crystal  symmetry  system  method  remark  result
(010) Sr₂Ga₂Ge surface  C2/m, monoclinic  4.2 Å thick film  r2SCAN  -  average nearest-neighbor distance 2.764 Å; film thickness measured between the outermost atomic centers 3.053 Å; min. internuclear distance 2.421 Å
Ti₃Sn  Pmmn, orthorhombic  -  vdW-DF-cx  -  N(E) within ~0.4 eV of E_F 1.140 states/eV per atom
YRh₃B₂  P6/mmm, hexagonal  Ga_B, 1/12 substitution  HSE12s  doubtful: this method may have relaxed the cell to another structure than the given one  N(E) within ~0.4 eV of E_F 0.263 states/eV per atom
ScRhIn₅  P4/mmm, tetragonal  Nb_Sc, 1/4 substitution  PBEsol  -  N(E) within ~0.4 eV of E_F 0.401 states/eV per atom
CaNb₃O₆  Immm, orthorhombic  vanadium substituting for Nb (6-fold site), 1/12 substitution  PBEsol  doubtful: the cells may be in different spin or electronic states, so their differences needn't come from the stated change  N(E) within ~0.4 eV of E_F 0.332 states/eV per atom
Ta2TiCr3P3  Amm2  -  r2SCAN  -  speed of sound (shear waves, polycrystal) 3.922 km/s; Debye temperature derived from elastic moduli 552.1 K
CsCl-type RhIn  -  Sb_In, 1/16 substitution  PBEsol  -  ΔE_sub 0.73 eV
Ag2AlGaS2Te2  C2  -  r2SCAN  -  electron effective mass 0.17 m_e
(110) Y₅CuTe₄ surface  I4/m, tetragonal  6.7 Å thick film  PET-OMat-S (machine-learned potential)  -  surface energy γ 0.51 J/m²
Cd₂HgS₃  P3m1, trigonal  Hg_Cd (q = 0) (site 2 of 2), cell size N_atoms = 24  LDA  -  computed energy separation between the highest filled and lowest empty states 0.023 eV
(110) MgZn₂Te₃ surface  C222₁, orthorhombic  5.9 Å thick film  SevenNet-0 (machine-learned potential)  -  surface energy γ 0.25 J/m²
LaSc₂O₄  I4₁/amd, tetragonal  Lu_Sc, 1/8 substitution  HSE06  doubtful: the cells may differ in a second way, such as a distortion that only some of them made, so their differences needn't come from the stated change  ΔE_sub -0.09 eV
CoRh₃As₄S₄  R3, rhombohedral  -  HSE06  -  volume per atom 15.5 Å³ per atom
BaAl₂Sn₂  P4/nmm, tetragonal  Vac_Ba (q = 0), 30-site supercell, all Δμ = 0 relative to the elemental phases  PBEsol  -  defect formation energy 2.73 eV
(001) InAlPSb surface  P2₁/m, monoclinic  9.7 Å thick film  PET-OMAD-S (machine-learned potential)  -  surface energy γ 0.29 J/m²
TiCo₂Al₃  P4/mmm, tetragonal  -  HSE06  doubtful: it includes the strain energy of another functional's geometry  formation energy per atom -0.43 eV/atom
LiSr₃Be₃B₃O₉F₄  R3m, rhombohedral  Cl_F (3-fold site), 1/8 substitution  SG4  -  ΔE_sub 4.19 eV
TiMn2Sb  Fm-3m  (110) surface, 6.4 Å film  r2SCAN  doubtful  work function φ 4.15 eV
Si₃C₄  Imm2, orthorhombic  -  r2SCAN  -  N(E) within ~0.4 eV of E_F 0.104 states/eV per atom
(100) CaMnFeGe₂ surface  I-4m2, tetragonal  3.9 Å thick film  r2SCAN  -  work function φ 3.92 eV
SnGeC8  Cm  -  PET-MAD-S 1.6 (machine-learned potential)  -  volume per atom 8.5 Å³ per atom
Co2Pd7Ni5  P3m1  -  HISS  -  N(E) within ~0.4 eV of E_F 0.380 states/eV per atom; spin polarisation near the Fermi level -41.90 %; max. atomic spin moment m_s 1.962 Bohr magnetons
Rh4Zn3Sb  I4/mmm  -  PET-OMAD-S (machine-learned potential)  without LO-TO splitting  ω_max(Γ) 227 cm-1
Ga₃Al₂P₂As₃  Cm, monoclinic  Si_Al (site 2 of 2), 1/6 substitution  r2SCAN  -  computed maximum bandgap in the neighbourhood of the Fermi energy 1.742 eV; computed energy separation between the highest filled and lowest empty states 0.000 eV